{"formula": "CuO", "sg": "P4₂/mmc", "xc": "PBEsol", "frequency of the lowest Γ-point optical mode (negative values denote imaginary frequencies) [cm-1]": 175.5}